Computed values

| crystal | method | remark | forward activation barrier from the adsorbed reactant [eV] |
|---|---|---|---|
| the reaction CH3CHC* → CH2CHC* + H* on Ru(10-15) | optB88-vdW//rev-vdW-DF2 | the same calculation in rev-vdW-DF2 missed its lab check | 0.11 |